Calculated properties

Experiment gives MoPt (phase not stated) a density of 15.7 g/cm³ (approximate).
Task: estimate the GGA-PBE result for MoPt (Pmma).
Answer: mass density 15.72 g/cm³, energy relative to the most stable decomposition products -50 meV atom⁻¹, crystal binding energy relative to isolated atoms 6.25 eV atom⁻¹ and electronic DOS g(E_F) 0.85 per eV per atom

Task: estimate the HSE06+D3 result for Cu4HfS4 (P-42m).
Answer: total magnetic moment per atom 0.00 μB per atom